DFT results

CaTaN2 (space group R-3m)
functional: DFT-r2SCAN
minimum plasma energy over polarizations: 3.94 eV
planar-surface αs: 50 %
T_vis (daylight, 200 nm thick film): 1 %
intermediate principal plasma energy normalized to the largest: 1

indium antimonide In2Sb (space group I4/mmm), wavelength: 532, thickness: 10
functional: DFT-r2SCAN
minimum plasma energy over polarizations: 4.20 eV
energy Epl of the lowest-lying plasmon: 12.73 eV
hyperbolic window width ΔE: 0.00 eV

barium magnesium iridium hydride BaMg2IrH8 (space group Pmmm), wavelength: 633, thickness: 10
functional: DFT-r2SCAN
minimum plasma energy over polarizations: 3.15 eV
width of the transparency window above the lowest plasmon: 0.26 eV
spectral reflectance at 633 nm: 15 %
negative of the ratio of the real to the imaginary part of the permittivity at 633 nm: 0.00
CIE 1976 lightness (L*): 33
color coordinate a*: 19

intermetallic Li3CaHg2 (space group P6/mmm), wavelength: 555, thickness: 10
functional: DFT-PBEsol
minimum plasma energy over polarizations: 4.85 eV
intermediate principal plasma energy normalized to the largest: 0.87
width of the transparency window above the lowest plasmon: 0.00 eV
spectral reflectance at 555 nm: 76 %
negative of the ratio of the real to the imaginary part of the permittivity at 555 nm: 1.73
CIE 1976 lightness (L*): 90

BaSrPt2P2 (space group P-3m1), wavelength: 544, thickness: 10
functional: r2SCAN+rVV10
minimum plasma energy over polarizations: 1.12 eV
width of the transparency window above the lowest plasmon: 0.00 eV
spectral reflectance at 544 nm: 49 %
negative of the ratio of the real to the imaginary part of the permittivity at 544 nm: 0.20
CIE 1976 lightness (L*): 76
color coordinate a*: 2

HfHCl (space group R-3m)
functional: r2SCAN+rVV10
minimum plasma energy over polarizations: 1.32 eV
planar-surface αs: 56 %
negative of the ratio of the real to the imaginary part of the permittivity at 633 nm: 0.00
spectral reflectance at 633 nm: 35 %
T_vis (daylight, 10 nm thick film): 59 %
difference in reflectivity between polarization directions at a wavelength of 633 nm: 18 points

RhPdSi (space group P-62m), wavelength: 633, thickness: 10
functional: DFT-PBEsol
minimum plasma energy over polarizations: 3.79 eV
spectral reflectance at 633 nm: 49 %
negative of the ratio of the real to the imaginary part of the permittivity at 633 nm: 0.03
CIE 1976 lightness (L*): 75
color coordinate a*: 0.00
b*: 2

TaNCl (space group Pmmn)
functional: r2SCAN+rVV10
minimum plasma energy over polarizations: 0.29 eV
planar-surface αs: 56 %
negative of the ratio of the real to the imaginary part of the permittivity at 633 nm: 0.00
spectral reflectance at 633 nm: 44 %

barium rhodium hydride BaRhH2 (space group P4/mmm), wavelength: 633, thickness: 10
functional: r2SCAN+rVV10
minimum plasma energy over polarizations: 2.38 eV
spectral reflectance at 633 nm: 42 %
negative of the ratio of the real to the imaginary part of the permittivity at 633 nm: 0.00
CIE 1976 lightness (L*): 68
color coordinate a*: 3
b*: 7

thallium mercury gallium telluride Tl2HgGaTe5 (space group Imm2)
functional: r2SCAN+rVV10
minimum plasma energy over polarizations: 0.07 eV
planar-surface αs: 56 %
negative of the ratio of the real to the imaginary part of the permittivity at 633 nm: 0.00
spectral reflectance at 633 nm: 33 %

Li12Cu5Cl9 (space group Amm2), wavelength: 729, thickness: 10
functional: DFT-r2SCAN
minimum plasma energy over polarizations: 0.00 eV
intermediate principal plasma energy normalized to the largest: 0.98
width of the transparency window above the lowest plasmon: 0.00 eV
spectral reflectance at 729 nm: 40 %
negative of the ratio of the real to the imaginary part of the permittivity at 729 nm: 0.00
CIE 1976 lightness (L*): 64

potassium molybdenum sulfide KMo3S3 (space group P6_3/m)
functional: r2SCAN+rVV10
minimum plasma energy over polarizations: 0.04 eV
planar-surface αs: 64 %
negative of the ratio of the real to the imaginary part of the permittivity at 633 nm: 0.00
spectral reflectance at 633 nm: 34 %
T_vis (daylight, 10 nm thick film): 45 %
difference in reflectivity between polarization directions at a wavelength of 633 nm: 8 points

magnesium zirconium sulfide MgZr2S4 (space group P2/m), wavelength: 633, thickness: 10
functional: DFT-PBEsol
minimum plasma energy over polarizations: 2.04 eV
width of the transparency window above the lowest plasmon: 0.00 eV
spectral reflectance at 633 nm: 21 %
negative of the ratio of the real to the imaginary part of the permittivity at 633 nm: 0.00
CIE 1976 lightness (L*): 64
color coordinate a*: -20

zinc fluoride Zn3F7 (space group I-4m2)
functional: r2SCAN+rVV10
minimum plasma energy over polarizations: 0.36 eV

sodium calcium nickel germanide Na3CaNiGe (space group P4/nmm)
functional: DFT-r2SCAN
minimum plasma energy over polarizations: 2.95 eV
planar-surface αs: 25 %
negative of the ratio of the real to the imaginary part of the permittivity at 633 nm: 2.04
spectral reflectance at 633 nm: 75 %
T_vis (daylight, 10 nm thick film): 65 %
difference in reflectivity between polarization directions at a wavelength of 633 nm: 12 points

intermetallic LiMg2In (space group Pmmn), wavelength: 250, thickness: 10
functional: DFT-PBE
minimum plasma energy over polarizations: 3.71 eV
spectral reflectance at 250 nm: 84 %
negative of the ratio of the real to the imaginary part of the permittivity at 250 nm: 4.17
CIE 1976 lightness (L*): 93
color coordinate a*: 0.00
b*: 0.00

zirconium ruthenium silicide ZrRuSi (space group P-62m), wavelength: 633, thickness: 10
functional: DFT-r2SCAN
minimum plasma energy over polarizations: 2.13 eV
intermediate principal plasma energy normalized to the largest: 0.34
spectral reflectance at 633 nm: 54 %
negative of the ratio of the real to the imaginary part of the permittivity at 633 nm: 0.00
CIE 1976 lightness (L*): 78
color coordinate a*: 0.00

Na2RhSb (space group F-43m)
functional: DFT-r2SCAN
minimum plasma energy over polarizations: 5.17 eV
planar-surface αs: 42 %
negative of the ratio of the real to the imaginary part of the permittivity at 633 nm: 1.20
spectral reflectance at 633 nm: 66 %
T_vis (daylight, 10 nm thick film): 71 %
difference in reflectivity between polarization directions at a wavelength of 633 nm: 0 points

InBN (space group Pca2_1)
functional: r2SCAN+rVV10
minimum plasma energy over polarizations: 1.75 eV
planar-surface αs: 35 %
negative of the ratio of the real to the imaginary part of the permittivity at 633 nm: 1.63
spectral reflectance at 633 nm: 65 %

TeI4F2 (space group I4/mmm)
functional: DFT-r2SCAN
minimum plasma energy over polarizations: 0.22 eV
planar-surface αs: 46 %
negative of the ratio of the real to the imaginary part of the permittivity at 633 nm: 0.00
spectral reflectance at 633 nm: 58 %
T_vis (daylight, 10 nm thick film): 39 %

sodium palladium bismuth antimonide Na8PdBi7Sb2 (space group Pm), wavelength: 633, thickness: 10
functional: r2SCAN+rVV10
minimum plasma energy over polarizations: 0.75 eV
intermediate principal plasma energy normalized to the largest: 0.89
width of the transparency window above the lowest plasmon: 0.00 eV
spectral reflectance at 633 nm: 66 %
negative of the ratio of the real to the imaginary part of the permittivity at 633 nm: 2.25
CIE 1976 lightness (L*): 84

intermetallic LiPd (space group P-6m2), wavelength: 633, thickness: 10
functional: DFT-r2SCAN
minimum plasma energy over polarizations: 3.51 eV
spectral reflectance at 633 nm: 59 %
negative of the ratio of the real to the imaginary part of the permittivity at 633 nm: 0.57
CIE 1976 lightness (L*): 81
color coordinate a*: -1
b*: 4

Nb3Mo4Pd (space group Im-3m), wavelength: 633, thickness: 10
functional: DFT-r2SCAN
minimum plasma energy over polarizations: 5.81 eV
spectral reflectance at 633 nm: 66 %
negative of the ratio of the real to the imaginary part of the permittivity at 633 nm: 0.42
CIE 1976 lightness (L*): 82
color coordinate a*: 3
b*: 2

intermetallic Pa14Ni8Cu42Al (space group P-6), wavelength: 633, thickness: 10
functional: DFT-r2SCAN
minimum plasma energy over polarizations: 0.90 eV
intermediate principal plasma energy normalized to the largest: 0.86
spectral reflectance at 633 nm: 51 %
negative of the ratio of the real to the imaginary part of the permittivity at 633 nm: 0.00
CIE 1976 lightness (L*): 76
color coordinate a*: 0.00